An O atom (bonded to 1 Ga and 2 Zn; 3.12 Å from the defect) at an O vacancy holding one H (charge +1; as H on metal; the missing O was bonded to 1 In, 1 Ga and 1 Zn; nearest metals Zn at 1.8 Å, Ga at 2.2 Å, In at 2.2 Å, Ga at 3.2 Å and Zn at 3.7 Å) in a-InGaZnO₄ at a low density of 4.75 g/cm³ was studied in r²SCAN (remark: not checked against measurements; a learned potential made the glass; without the cell's charged background, about 0.2 eV higher per unit of positive charge; with the core hole its sign may differ), where its initial-state O 1s binding-energy shift (relative to its element's mean in the defect-free film) equals 0.10 eV and its initial-state O 1s binding-energy shift (relative to the same atom without the defect) equals 0.28 eV.